Q: What does transition-state theory on HSE06-D3(BJ)//r2SCAN+rVV10 give for the reaction O-H* + SiMe2Cl2 → O-SiMe2Cl* + HCl (SiMe2Cl2 = dichlorodimethylsilane) on methyl-terminated amorphous SiO₂ with residual OH (2.8 Si-CH₃ and 1.4 OH per nm²), a model of SiOCH (1.45 nm² supercell, gas pressure 10 Pa) (remark: r2SCAN+rVV10 missed its lab check on sticking probabilities; one patch of a glass that a learned potential made; the slab may have a lower form)?
A: The log10 of net reaction events per site per second at 150 °C, disregarding competing reactions is -7.0, the log10 of net reaction events per site per second at 250 °C, disregarding competing reactions is -5.8, the log10 of net reaction events per site per second at 350 °C, disregarding competing reactions is -5.0 and the log10 of net reaction events per site per second at 450 °C, disregarding competing reactions is -4.3.